DFT results

At the r2SCAN+rVV10 level, PaPbSb (space group P4/nmm) shows a formation energy per atom of -0.41 eV/atom.
At the r2SCAN+rVV10 level, Cs5Na3Br8 (space group Pmmm) shows a cell volume per atom of 37.7 Å³ per atom.
At the r2SCAN+rVV10 level, NaSrBi (space group P-62m) shows a calculated bandgap of 0.83 eV.
At the r2SCAN level, molybdomenite (PbSeO3) shows an ion-clamped dielectric constant (r²SCAN) of 4.43.
According to PBEsol, OsO2 (space group P21) has a calculated bandgap of 0.00 eV.
According to PBEsol+DMFT at 600 K with a fixed double counting, paramagnetic, NiTa3S6 (space group Cm) (double counting: fixed, kelvin: 600) has a DMFT-calculated electronic gap of the paramagnet of 0.0 eV, a ratio of the DMFT effective mass to the band mass of 1.9, an electronic specific heat coefficient γ per formula unit from dynamical mean-field theory of 38.0 mJ/(mol K²), a largest dynamically screened local magnetic moment along a single axis in the paramagnetic phase (DMFT) of 0.7 Bohr magnetons and a maximum instantaneous local moment along a single axis (DMFT) of 1.10 Bohr magnetons. As measured, NiTa3S6 (P6322) has a band gap of 0 eV (metallic, no gap).
According to r2SCAN, MgZrF6 (space group Imm2) has a cell volume per atom of 17.4 Å³ per atom.
According to r2SCAN, GaV4S8 (space group F-43m) has a magnitude of the spin polarization at the Fermi level of 100 % and an energy of the lowest non-ferromagnetic order relative to the ferromagnetic state of 13 meV per magnetic atom.
At the r2SCAN level, TiOF (space group P4/mmm) shows a cell volume per atom of 10.7 Å³ per atom.
According to r2SCAN, CsCo4GaSe6 (space group F222) has a total magnetic moment per atom of 0.00 μ_B/atom.
At the r2SCAN+rVV10 level, zircon-type YAsO4 (space group I41/amd) shows a formation energy per atom of -2.67 eV/atom.
At the r2SCANh level, LiCo2O4 (space group P2/m) shows a cell volume per atom of 9.2 Å³ per atom.
According to PBE, Er3Nb2B10 (space group P6/mmm) (no spin) has a formation energy per atom of -0.71 eV/atom.
At the r2SCAN+rVV10 level, Ta12Re4PdSe2 (space group I4/mmm) (no spin) shows a formation energy per atom of -0.37 eV/atom.
At the r2SCAN level, MoFeP (space group P-62m) (no spin) shows a bulk modulus B_0 of 284 GPa.
At the r2SCAN+rVV10 level, NiAs-type CuSn shows a formation energy per atom of -0.02 eV/atom.
According to r2SCAN, ZrCo3BeB (space group P6/mmm) (no spin) has a formation energy per atom of -0.37 eV/atom.
According to r2SCAN, BaZnSnAs2 (space group P-3m1) has a theoretical density of 5.59 g cm⁻³, an energy relative to the most stable decomposition products of 45 meV/atom and an atomisation energy per atom of 3.20 eV/atom.
According to r2SCAN, O3-type NaCrS2 has a formation energy per atom of -1.27 eV/atom.
At the r2SCAN+U level, Li3Fe2GaO6 (space group P-3m1) shows a largest site-resolved magnetic moment of 4.00 Bohr magnetons, a magnetisation μ_0M of 0.00 T and an energy of the lowest non-ferromagnetic order relative to the ferromagnetic state of -2 meV per magnetic atom.
At the r2SCAN level, CaPt4B4 (space group P42/n) shows a theoretical density of 11.72 g cm⁻³, an atomisation energy per atom of 5.95 eV/atom and a DOS at the Fermi level of 0.268 per eV per atom.
According to r2SCAN, NaTaWO6 (space group Imma) has a formation energy per atom of -2.60 eV/atom.
According to r2SCAN, Cs2Te (space group P-62m) has a theoretical density of 4.08 g cm⁻³, an energy relative to the most stable decomposition products of 5 meV/atom and an atomisation energy per atom of 2.45 eV/atom. As measured, Cs2Te (Pnma) has a density of 4.3 g/cm³ (pycnometric).
According to PBE, YHfSbO6 (space group P-31c) has a cell volume per atom of 13.6 Å³ per atom.
According to HSEsol, K4Sb2Br3Cl9 (space group P1) has a calculated smallest direct gap of 0.99 eV, a calculated band gap in the presence of spin-orbit coupling of 0.96 eV, a theoretical density of 2.91 g cm⁻³ and an energy relative to the most stable decomposition products of 12 meV/atom.
According to r2SCAN+rVV10, Cs2LiCoCl6 (space group R-3m) has a formation energy per atom of -1.79 eV/atom.
At the r2SCAN level, MnFe3Rh4 (space group Im-3m) shows a cell volume per atom of 13.6 Å³ per atom.
According to HSE06, NaC2N3 (space group C2) has a calculated bandgap of 3.54 eV.
At the r2SCAN level, Ba5TlBi2 (space group I4/mcm) shows a theoretical density of 6.18 g cm⁻³, an energy relative to the most stable decomposition products of 28 meV/atom, an atomisation energy per atom of 2.99 eV/atom and a DOS at the Fermi level of 0.29 per eV per atom.
According to DD-RSH-CAM with spin-orbit coupling, NaBeSb (space group P63/mmc) has a calculated bandgap of 1.43 eV.
According to HSE06, NaLu(SO4)2 (space group P21/m) has a calculated bandgap of 7.81 eV.
According to r2SCAN+rVV10, Na6MgSe3S (space group P63mc) (gap: HSE06, wavelength: 589, thickness: 500) has a calculated Kane energy at the minimum direct band gap of 2.59 eV.